1. gaseous Pt(CO)(py), name: carbonyl(pyridine)platinum: ωB97M-V//ωB97X-D3(BJ) (remark: not checked against measurements) adiabatic electron affinity 0.73 eV